Computed values

zinc blende AlN doped with Zr on 18.8% of cation sites, charge-compensated by cation vacancies on 6.25% of cation sites, no applied stress, one SQS realization with cell contents Al36Zr9N48 by r2SCAN+rVV10 (remark: not checked against measurements) => energy referenced to the wurtzite polymorph 107.4 meV per formula unit
cubic rhodium (Rh) in #225, free-standing 1.35 nm thick (110) film, thickness of 10 atomic planes by RPBE on rescaled r2SCAN geometries (remark: functionals differ widely on its moments) => largest local magnetic moment on any atom 0.00 μB
amorphous InGaZnO4 of low density (4.75 g/cm³), O atom (bonded to 1 Ga and 2 Zn at 1.80 to 1.97 Å), defect-free, quenched sample 1 by r2SCAN with semicore states (remark: such values missed their lab check; a learned potential made the glass) => NQCC C_Q for ¹⁷O -5.28 MHz
gas-phase protolysis Rh(acac)3 + HI → Rh(acac)2I + Hacac, Hacac: acetylacetone (enol), acac: acetylacetonate by PBE0-D3(BJ)//ωB97X-D3(BJ) (remark: the same calculation in ωB97M-V missed its lab check on transition metals' reaction enthalpies) => enthalpy of reaction at 298 K 17.5 kJ/mol
methyl-terminated amorphous SiO2 with residual OH (2.8 Si-CH3 and 1.4 OH per nm²), a model of SiOCH, reaction O-H* + Ru(cymene)(chd) → O-Ru(chd)(cymene·H)* (Ru(cymene)(chd) = (1,3-cyclohexadiene)(p-cymene)ruthenium) at a full inhibitor layer of (dimethylamino)trimethylsilane (bound by SiMe3(NMe2) + H* → SiC3H9* + C2H7N; 0.7 per nm²), lateral cell area: 1.45 nm² by r2SCAN+rVV10 (remark: an unconfirmed saddle; one patch of a glass that a learned potential made; the slab may have a lower form) => partial charge of the reacting O atom at the transition state from Bader analysis -1.44 e, partial charge of the reacting H atom at the transition state from Bader analysis 0.40 e, partial charge of the reacting Ru atom at the transition state from Bader analysis 0.79 e, partial charge of the reacting C atom at the transition state from Bader analysis -0.15 e
gas-phase dissociative ionization e⁻ + GaEtCl → GaEt + Cl⁺ + 2 e⁻ by ωB97M-V//ωB97X-D3(BJ) (remark: not checked against measurements) => thermochemical onset at 0 K 15.98 eV
c-silicon, F–Te complex (F(i)–Te(Si)), most stable geometry for each charge state by DD-r2SCAN (remark: unreliable, as a carrier is only weakly bound) => minimum principal component of the elastic dipole tensor for q = 0 (positive = expansive) 9.8 eV, intermediate principal elastic dipole component, charge 0 (sign convention: positive = expansive) 13.7 eV, elastic dipole tensor, max. principal value (q = 0, > 0 for expansion) 13.7 eV
CH3C(O)CC(CH2)O* dissociation to CH3C(O)CC(CH)O* + H* at the (110) surface of molybdenum by rev-vdW-DF2 (remark: this method missed its lab check) => E_a from the adsorbed reactant 0.84 eV
organosilicate glass (SiCOH) with CH2 as a quarter of its bridges (modelled as Si32C16O48H32), reaction Si-C + H2O → Si-OH + H-C of one molecule with one Si-C bond, at one 1.86 Å bond picked for a low transition state, with the attacked Si bonded to 3 O and 1 C, and the leaving C to 2 H and 2 Si at angles of 110°, 110° and 112° to the bond by PBE0-D3(BJ) on r2SCAN+rVV10 geometries (remark: not checked against measurements; the glass is a bond-switching model) => reactant complex energy with respect to the isolated molecule and the empty glass -0.51 eV
gaseous TaF3, name: tantalum trifluoride by PBE0-D3(BJ)//ωB97X-D3(BJ) (remark: not checked against measurements) => vertical IP 8.23 eV, adiabatic IE 8.10 eV, E(neutral) − E(anion) with both at the neutral equilibrium geometry 0.49 eV, electron affinity E(optimized neutral) − E(optimized anion) 0.75 eV, first VDE of the corresponding monoanion 1.28 eV
adsorbate-free β-Ga2O3(010), surface O atom (bonded to Ga, and to Hf of the adsorbate; 0.8 Å above the adsorbate-free surface's top heavy atom) beside the adsorbed product of the step HfCl4 → HfCl3* + Cl*, adsorption density 0.73 nm⁻² by PBEsol ΔSCF on r2SCAN+rVV10 geometries (remark: its lab check passed, but had no case like this; the surface is metastable, as it has a lower form; the product may have lower forms) => oxygen 1s ionisation energy referred to the adsorbate-free surface's vacuum level after calibration against a single measured line 536.50 eV, O 1s BE shift from the substrate signal 0.08 eV
diamond-cubic germanium, O on a lattice site, charge state -2, off-site O (interstitial–vacancy-like), free-carrier scattering neglected, defect concentration 1×10²⁰ cm⁻³ by HSE06 (partly with r2SCAN force constants) + T-matrix and Boltzmann transport (remark: the same calculation in r2SCAN missed its lab check on dopants that give free carriers; rough, as its electronic state depends on the k-points; rough, as an atom is too loosely held to be harmonic; rough, as it relaxed to another structure than r2SCAN's; that move may be an artifact of one k-point) => κ_lat at room temperature with the defects modeled as pure mass disorder 57.7 W/m·K, lattice thermal conductivity at room temperature with defect scattering from force-constant changes only 24.1 W/m·K